Simulation summary

r2SCAN meta-GGA predicts that Mg2ZnAl (Amm2) has a volume per atom of 18.6 Å³/atom. r2SCAN+D3(BJ) gives Hf3S5Te (P31m) a formation energy of -1.73 eV atom⁻¹. optPBE-vdW predicts that SnY4S7 (P-3m1) has a volume per atom of 26.0 Å³/atom. DFT-LDA predicts that MnCo3Pt2Ni2 (P-4m2) has a bulk modulus K of 219 GPa.